crystal, space group, functional, highest spin moment in any atom-centred sphere [μ_B]
Tl₃USn₂S₆, C2/m, r²SCAN+rVV10, 1.24